Simulation summary

r2SCAN meta-GGA gives Pt2Ni3 (R-3m) an atomic volume of 12.9 Å³ per atom.
vdW-DF-C09 gives Ba6SSe3Te2 (C2/m) a directionally averaged hole effective mass (harmonic mean) of 0.453 m_e.
HSE06+D3(BJ) predicts that Ga5Al3TeSe7 (P3m1) (-2.25% biaxial strain parallel to (0001), zero out-of-plane strain) has a calculated bandgap energy of 0.61 eV.
GGA-PBEsol predicts that Rb4Pd2SeS3 (Cm) has a formation energy per atom of -0.92 eV/atom.
GGA-PBEsol gives Rh2CoAl4 (R-3m) an atomic volume of 14.0 Å³ per atom.
r2SCAN meta-GGA gives LiRuBi2O6 (R3) (remark: not the ground state) a C44 of 35.82 GPa, a maximum site-projected spin moment of 1.685 μB, a polycrystalline Poisson's ratio ν (Hill average) of 0.298, a longitudinal wave velocity of the polycrystalline aggregate of 3.875 km/s, a transverse wave speed c_T in a polycrystalline solid of 2.077 km/s and a θ_D^el of 297.0 K.
PBEsol+DMFT gives BaCu3O4 (Cmmm) (+1.5% uniaxial deformation along [001]) a largest long-lived d-shell local moment in the paramagnetic state of 0.458 μB, a largest instantaneous d-electron local moment of 0.910 μB and a ratio of the quasiparticle effective mass to the band mass of 3.170.
Experiment gives Mg2SiO4 (forsterite, Pnma) at ambient pressure an optical gap of 7.5 eV (single crystal, onset of absorption, possibly excitonic, band gap may be higher, optical transmission). PBE0 gives Mg2SiO4 (magnesium orthosilicate) (Cmc21) (at p = 5 GPa) a calculated smallest direct gap of 7.827 eV.
GGA-PBEsol predicts that KCaBiI6 (P312) (+1.6% biaxial strain parallel to (0001), zero out-of-plane strain) has a total energy per atom referenced to zero strain of 2.178 meV per atom and an avg. in-plane stress (+ = tension) of 0.466 GPa.
r²SCAN-L gives Ga4AlSb5 (Imm2) an atomic volume of 29.1 Å³ per atom.
MACE-MPA-0 (machine-learned potential) predicts that Hf3C (Immm) has an atomic volume of 18.0 Å³ per atom.
HSE06 hybrid DFT predicts that Hf2PtNiGe2 (R3m) (on the lattice of Ti2PtNiGe2) has a calculated bandgap energy of 1.15 eV.